Computed values

We ran HSE on a neutral Xe interstitial defect (Xe_{i}) in WMo3Se6Te2 in P-6m2 (36-site supercell) and found that its calculated largest gap near EF is 0.509 eV and its calculated energy gap between occupied and unoccupied states is 0.509 eV.
When the (001) facet of BaCrO4 (barium chromate) in Cmcm (film 15.9 angstroms in thickness) is calculated with HSE, the electron affinity is 3.9 eV.
We ran r²SCAN on neutral antisite Ge on the Au sublattice (GeAu) in CaAuZn2Ge in I4mm (25-site supercell) and found that its D(E) averaged from about 0.4 eV below to about 0.4 eV above EF is 0.289 states/eV per atom.
We ran r²SCAN on Mn2Al2SiGe in Imma and found that its D(E) averaged from about 0.4 eV below to about 0.4 eV above EF is 0.366 states/eV per atom, its spin polarization near EF is 2.74 % and its maximum atom-resolved spin moment is 2.090 Bohr magnetons.
When Y2RhAl8 in P4/mmm is calculated with SCAN+rVV10, the D(E) averaged from about 0.4 eV below to about 0.4 eV above EF is 0.278 states/eV per atom.
When a neutral In interstitial in Sc6In2N in Fm-3m (36-atom cell) is calculated with r²SCAN, the largest atomic shift in the host crystal is 1.262 Å.
We ran HSE on the (100) facet of MgZr3 in Pmmn (film 10.3 angstroms in thickness) and found that its D(E) averaged from about 0.2 eV below to about 0.2 eV above EF is 0.804 states/eV per atom.
When the (001) facet of Ti2Ge in I4/mmm (film 21.4 angstroms in thickness) is calculated with HISS, the calculated electronic band gap is 0.0 eV.
We ran r2SCAN+SOC on a neutral Mg vacancy in MgTiPt6 in P4/mmm (32-atom cell) and found that its D(E) averaged from about 0.4 eV below to about 0.4 eV above EF is 0.653 states/eV per atom.
When ScGe2 in Cmcm is calculated with HSE (remark: doubtful: it includes the strain energy of another functional's geometry), the formation energy is -0.6 eV atom⁻¹.
When a neutral S-on-Ge antisite (site 3 of 5) in Ge8S3Te5 in Cm (32-atom cell, from the pure elements) is calculated with GGA-PBEsol, the formation energy E_f is 1.2 eV.
When Li-site Fe (FeLi) (3-fold site) in anticotunnite lithia (1 out of 16) is calculated with GGA-PBEsol, the total spin moment per cell is 2.999 Bohr magnetons and the maximum atom-resolved spin moment is 2.724 Bohr magnetons.
When CaAu2Zn5 in Immm is calculated with SevenNet-l3i5 (machine-learned potential), the bulk modulus is 70 GPa.
When the (11-20) facet of In3Ga2As2Sb3 in R3m (film 4.4 angstroms in thickness) is calculated with HISS (remark: doubtful: it includes the strain energy of another functional's geometry), the surface energy σ is 0.4 J/m^2.
When ZrCuSi2 in P4/nmm is calculated with r²SCAN, the unit cell dimension a is 3.691 Å and the unit-cell edge length c is 9.085 Å.
When Ga substituting for Si in β-ZrSi in Cmcm (1 in 12) is calculated with SevenNet-0 (machine-learned potential), the substitution energy E_sub is 0.6 eV.
We ran HSE on Cu-site Cd (CdCu) in chalcopyrite copper aluminium diselenide (1 out of 10) and found that its calculated largest gap near EF is 2.007 eV and its calculated energy gap between occupied and unoccupied states is 0.000 eV. When undoped CuAlSe2 (I-42d) is measured, the band gap is 2.6 eV.
When the (010) facet of BaCaZnAs2 in Cmc21 (film 8.5 angstroms in thickness) is calculated with GGA-PBEsol, the valence band maximum below the vacuum level is 2.2 eV.
We ran rev-vdW-DF2 on a neutral Te vacancy defect (VTe) (site 6 of 8) in SnGeTe2 in Cm (48-atom host supercell, chemical potentials taken from the elemental phases) (remark: doubtful: it includes the strain energy of another functional's geometry) and found that its formation energy E_f is 2.5 eV.
We ran HISS on Re2SSe2Te in P-1 and found that its average electron effective mass is 1.40 m_e.
We ran GGA-PBEsol on La3FeC3 in Cmcm and found that its bulk modulus is 96 GPa.
We ran vdW-DF2 on Y6C2PS3 in C2/m and found that its D(E) averaged from about 0.4 eV below to about 0.4 eV above EF is 0.182 states/eV per atom.
We ran vdW-DF2 on a neutral Hf vacancy defect (Va_{Hf}) (14-fold site) in Hf6VSb2 in P31m (27-site supercell) and found that its D(E) averaged from about 0.4 eV below to about 0.4 eV above EF is 0.810 states/eV per atom.
We ran HSE on neutral antisite Sb on the P sublattice (SbP) (next to 4 In) in In4GaP3Sb2 in I-4m2 (30-site supercell) and found that its calculated largest gap near EF is 0.662 eV and its calculated energy gap between occupied and unoccupied states is 0.662 eV.
We ran SevenNet-0 (machine-learned potential) on Cu2SiO3 in Cmc21 and found that its volume is 13 Å³ per atom.
We ran LDA on ZrMoN2 in R-3 and found that its D(E) averaged from about 0.4 eV below to about 0.4 eV above EF is 0.309 states/eV per atom.
When the (110) facet of Ti4RuCoCu2 in P4mm (film 6.5 angstroms in thickness) is calculated with GGA-PBEsol, the D(E) averaged from about 0.2 eV below to about 0.2 eV above EF is 0.986 states/eV per atom, the spin polarization near EF is -4.31 % and the maximum atom-resolved spin moment is 0.492 Bohr magnetons.
When the (001) surface of Sc3BiTe2 in Immm (12.4 Å film) is calculated with HSE12s, the E_vac − EF is 3.2 eV.
When a neutral S vacancy (next to 2 Mo and 1 Ti) in Ti2WMoS8 in Pmm2 (24-atom cell, from the pure elements) is calculated with LDA (remark: doubtful: it includes the strain energy of another functional's geometry), the formation energy E_f is 2.4 eV.
When a slab model of the (010) surface of GaAlN2 (about 8 Å thick, with indium in place of the outermost gallium) is calculated with r²SCAN, the electron affinity is 2.1 eV.
When the (010) surface of BaSn2Te3 in P-1 (20.9 Å film) is calculated with HSE12s (remark: doubtful: it includes the strain energy of another functional's geometry), the surface energy σ is 0.3 J/m^2.
When a neutral vanadium vacancy defect (Va_{V}) (13-fold site) in V3Pd2 in I4/mmm (V-rich case, periodic cell with 25 atoms) is calculated with r²SCAN, the formation energy E_f is 2.4 eV.